Computed values

r2SCAN+SOC gives the (11-20) surface of Pb2CGe (space group R3m) (6.1 Å film) (remark: doubtful: it includes the strain energy of another functional's geometry) a surface energy of -0.1 J m-2.